Computed values

At the PBEsol level, Pb solute at the Σ7(321)[-111] STGB of fcc Au (1 solute atom per 0.95 nm²) (remark: the same calculation in r2SCAN missed its lab check) shows a ΔE<sub>seg</sub> for the most stable segregation site, bulk Au substitutional reference (negative = attractive) of -0.68 eV.